## YSc2Al2N5 (C2/m), -0.5% biaxial strain in the (001) plane
DFT-r2SCAN results
hole eff. mass (directional harmonic avg.): 0.484 m₀
E_strain: 0.948 meV/atom
mean biaxial stress (tension positive): -2.493 GPa

## orthorhombic In3GaP4 (Amm2, No. 38)
DFT-r2SCAN results
electron band mass: 0.09 m₀

## trigonal MoRuIrO6 (P3m1, No. 156), biaxially strained by -1.2% in the (0001) plane
DFT-HSE06 results
net spin moment: 0.20 μ_B/atom

## PdPbS4 (P2/m)
DFT (LDA) results
heat of formation: -0.37 eV per atom

## tetragonal Pb3O4, biaxially strained by -1% in the (100) plane
DFT-HSE06 results
computed bandgap energy: 2.11 eV
experimental value: Pb3O4 (P42/mbc): band gap 2.1 eV (n-type)

## rhombohedral AuAg6 (R-3m, No. 166), at a pressure of 10 GPa
DFT-r2SCAN results
volumetric change: -7.281 %

## monoclinic LiRhSi2 (P2_1/m, No. 11)
PET-OMat-S (machine-learned potential) results
remark: doubtful
bulk modulus B: 89 GPa

## tetragonal MnFe3Pt (I4mm, No. 107)
DFT-r2SCAN results
atomic volume: 13.1 Å³/atom

## orthorhombic Ce2RhCuGe4 (Amm2, No. 38)
vdW-DF2 results
net spin moment: 0.15 μ_B/atom

## LaCrC2 (Amm2), at 2 GPa
PBEsol+DMFT results
largest persistent d-electron local moment in the paramagnet: 0.992 μB
largest instantaneous d-shell magnetic moment: 2.196 μB
quasiparticle mass enhancement: 1.934

## tetragonal V4Mn (I4/m, No. 87)
DFT-PBEsol results
DOS near E_F (about ±0.2 eV): 1.063 states/eV per atom

## orthorhombic NbW2MoS8 (Pmm2, No. 25), shear strain of +3.6% between the [001] and [100] directions
GFN1-xTB (tight binding) results
computed bandgap energy: 0.00 eV

## monoclinic Ca2Ag2GaSn3 (Cm, No. 8), at a pressure of 0.5 GPa
r2SCAN+SOC results
DOS near E_F (about ±0.2 eV): 0.373 states/eV per atom

## Hf2TaGe2 (P4/mbm)
TPSS results
DOS near E_F (about ±0.2 eV): 0.384 states/eV per atom

## orthorhombic Cs2ZnSi (Cmcm, No. 63), biaxially strained by -1% in the (001) plane
PBEsol+D3(BJ) results
electron band mass: 0.46 m₀

## ω-Mo
DFT-HSE06 results
DOS near E_F (about ±0.2 eV): 0.909 states/eV per atom
mean Fermi speed: 5.715 10⁵ m/s

## monoclinic MoPt2Se5Te (Cm, No. 8), +1.5% strain applied along the [010] axis
PBE0 results
computed E_g^dir: 1.002 eV

## Ti3Pt3Ge2Si (Imm2), +1.6% biaxial strain in the (001) plane
DFT-r2SCAN results
hole eff. mass (directional harmonic avg.): 0.651 m₀
E_strain: 5.504 meV/atom
mean biaxial stress (tension positive): 3.258 GPa

## CdSbO2F (P21/m), +1% uniaxial strain along [010]
MS-B86bl results
computed E_g^dir: 2.340 eV

## monoclinic Ta2Mo5 (C2/m, No. 12)
optB88-vdW results
computed bandgap energy: 0.00 eV

## SrY2S3 (P-3m1), P3m1 order with 17% unlike pairs
r2SCAN-L results
remark: doubtful: it includes the strain energy of another functional's geometry
total energy minus that of the P-3m1 configuration in which 33% of pairs are unlike: 7.795 meV/atom

## orthorhombic NiSe2 (Pbca, No. 61)
DFT-r2SCAN results
remark: doubtful: it includes the strain energy of another functional's geometry
energy relative to the pyrite phase: 0.670 meV/atom

## trigonal Ag5In2Sn2 (P-3m1, No. 164), at a pressure of 0.5 GPa
SG4 results
remark: doubtful: the average over energy may be far from the value at the Fermi level itself, and can even change the other way
DOS near E_F (about ±0.2 eV): 0.278 states/eV per atom

## rhombohedral Zr2WTi2C5 (R-3m, No. 166)
PET-OMAD-S (machine-learned potential) results
heat of formation: -0.73 eV per atom

## triclinic C20H16Br2 (P-1, No. 2)
HSE06+D3 results
unit cell dimension a: 4.435 Å
cell parameter along the b axis: 7.494 Å
lattice parameter c: 12.51 Å
calculated density: 1.707 g cm⁻³
average distance from each atom to its closest neighbor: 1.180 Å
minimum first-shell coordination distance d_min of C: 1.082 Å

## orthorhombic ScNbO4 (Cmmm, No. 65), +1.6% [100] uniaxial strain, lateral dimensions fixed
DFT-HSE06 results
electron band mass: 0.83 m₀

## MnFeZn4 (Immm)
DFT-PBEsol results
DOS near E_F (about ±0.2 eV): 0.557 states/eV per atom
degree of spin polarisation around E_F: -43.11 %
largest single-site spin moment (m_max): 3.179 μB

## MnBeSe2 (I-42d)
DFT-HSE06 results
remark: not the ground state
largest single-site spin moment (m_max): 4.504 μB

## RbCdBiBr6 (P312)
DFT-PBEsol results
Voigt–Reuss–Hill shear modulus: 4.32 GPa
aggregate Young's modulus Y (VRH): 11.50 GPa
elastic stiffness coefficient c11: 25.11 GPa
elastic stiffness coefficient c12: 14.24 GPa
elastic stiffness coefficient c13: 8.90 GPa

## monoclinic Ba2SrO3 (C2/m, No. 12), ordered, space group C2
DFT-HSE06 results
computed bandgap energy: 3.69 eV

## tetragonal Al4GaN5 (I-4m2, No. 119)
DFT-r2SCAN results
bulk modulus B: 209 GPa

## Ti3VWN5 (R3m)
DFT-r2SCAN results
heat of formation: -1.41 eV per atom